{"formula": "C", "sg": "Fd-3m", "case": "Pt on C's site, charge +1, spin 1/2, about C3v symmetry, nucleus: C with 4 C at 1.52 to 1.55 Å, 5.45 Å from the atom with the most spin, mean of 3 alike", "xc": "HSE06", "smallest-magnitude principal value of the ¹³C hyperfine tensor [MHz]": 9.29, "intermediate-magnitude principal value of the ¹³C hyperfine tensor [MHz]": 9.44, "largest-magnitude principal component of the carbon-13 HFC tensor [MHz]": 13.4, "core-polarization contribution to the ¹³C isotropic hyperfine coupling constant [MHz]": -1.12}